Calculated properties

formula & symmetry & case & theory & remark & result \\
\hline
La$_2$GeS$_5$ & P2$_1$/c & evaluated at temperature T = 600 K & r²SCAN & - & upper cut-off frequency enclosing 50% of the integrated spectral thermal conductivity κ(ω) 36 cm⁻¹; upper cut-off frequency enclosing 90% of the integrated spectral thermal conductivity κ(ω) 86 cm⁻¹ \\
Nd$_4$Si$_2$O$_7$Se$_3$ & I4$_1$/amd & evaluated at temperature T = 300 K & r²SCAN & - & κ$_{ph}$ ∥ a 1.5 W m⁻¹ K⁻¹; lattice thermal conductivity along [010] 1.5 W m⁻¹ K⁻¹; κ$_L$,c 1.1 W m⁻¹ K⁻¹ \\
Ca$_3$Sn$_2$O$_7$ & Cmc2$_1$ & hole carriers & r2SCAN + SOC & The holes are so heavy that they may hop rather than move in bands, which the calculation assumes & Seebeck coefficient (1e+18 cm⁻³ doping, 900 K) 891 uV/K; Seebeck coefficient (1e+19 cm⁻³ doping, 900 K) 692 uV/K; Seebeck coefficient (1e+20 cm⁻³ doping, 900 K) 494 uV/K; Seebeck coefficient (1e+21 cm⁻³ doping, 900 K) 296 uV/K \\
MgAl$_2$S$_4$ & R$\bar{3}$m & electrons as charge carriers & r2SCAN + SOC & - & Seebeck coefficient (1e+18 cm⁻³ doping, 600 K) -668 uV/K; Seebeck coefficient (1e+19 cm⁻³ doping, 600 K) -470 uV/K; Seebeck coefficient (1e+20 cm⁻³ doping, 600 K) -278 uV/K; Seebeck coefficient (1e+21 cm⁻³ doping, 600 K) -108 uV/K \\